First-principles data

When MgSnGe₂O₄ (Amm2, orthorhombic) is calculated with DFT-r2SCAN (remark: doubtful: it includes the strain energy of another functional's geometry), the energy of mixing from MgSn3O4 and MgGe3O4 in the Amm2 structure is 25.93 meV/atom.